Simulation summary

| Formula | Space group | Method | Formation energy [eV per atom] |
|---|---|---|---|
| InGaAl2O6 (indium gallium aluminum oxide) | R3 | SevenNet-0 (machine-learned potential) | -2.3 |